At the DFT-r2SCAN level, a Ru₃Mo gate electrode on ZrO₂ (remark: a learned potential made the glass; this method failed a lab check: effective work function on HfO₂) shows an effective work function (EWF) of 4.377 eV.
At the DFT-r2SCAN level, a Bi₃Ti gate electrode on Al₂O₃ (remark: a learned potential made the glass; this method failed a lab check: effective work function on HfO₂) shows an effective work function (EWF) of 4.241 eV.